Formula  Space group  System  Functional  Result
hexagonal MnO<sub>2</sub>  No. 176  element: Li  r²SCAN+U  average Li intercalation voltage 3.37 V; theoretical specific capacity for lithium insertion 100 mAh/g
Hf2TiO6  Pca21  no spin  DFT-HSE06  theoretical band gap E<sub>g</sub> 4.48 eV